Calculated properties

Compound & Case & Method & Remark & Electron barrier shift ΔΦ_e at the upper interface (nonstoichiometric minus stoichiometric) [eV] \\
\hline
ferroelectric o-phase (Pca21) Hf₀.₅Zr₀.₅O₂ (001) layer between two grounded Ti-terminated TiN (111) contacts & 8 cation planes thick, ordered alloy, rock-salt TiN strained to the film, abrupt single-domain model, polarization relative to cubic fluorite, 1/6 O removed per outermost cation at the top interface, polarized toward the top interface & r2SCAN+rVV10 & not checked against measurements; a band edge is near the Fermi level in r2SCAN+rVV10, so carriers may spill into the film; electrons in the film probably pin an interface's barrier; the reference film became distorted at an interface & -0.09 \\